Computed values

BC2As (I-42d) was studied in r2SCAN, where its incompressibility equals 242 GPa.

Experiment gives AgInSe2 (I-42d) a formation enthalpy of -241.8 kJ/mol. Within r²SCAN+rVV10, silver indium diselenide (Pmc2_1) is found to have a ΔHf of -0.49 eV per atom.